Crystal & Symmetry & Functional & Average electron effective mass [m_0] \\
\hline
ordered Na₀.₇₅Li₀.₂₅AuBr₂ & No. 166 & DFT (PBEsol) & 0.42 \\